At the DD-PBE0 on HSE06 geometries level, a Ta–S defect pair (Ta_Hf–S_O) in monoclinic HfO₂ in P2₁/c (charge -1, spin 1, on the O site with 3 Hf at a mean 2.08 Å, about C1 symmetry, nucleus: O with 3 Hf at 2.12 to 2.24 Å and 1 Ta at 2.16 Å, 2.16 Å from the atom with the most spin) shows a ¹⁷O A_iso of 0.05 MHz, an A_dip(¹⁷O) (A∥ = A_iso + 2A_dip) of -2.67 MHz, a quadrupolar coupling constant χ of oxygen-17 of -0.78 MHz and an integrated spin magnetization in the atom's Voronoi volume of 0.081 electrons.